DFT results

We ran r2SCAN+rVV10 on a chemically disordered alloy of CdS0.629Se0.371 (F-43m) and found that its mean nearest-neighbor Cd–Se bond distance is 2.63 Å and its mean nearest-neighbor Cd–S bond distance is 2.54 Å.

When a hydrogen interstitial defect (H_i) in CaGe(BO3)2 (R-3) is calculated with HSE06, the (+1/-1) defect level above the top of the valence band is 4.36 eV and the (+1/-1) defect level below the bottom of the conduction band is 2.35 eV.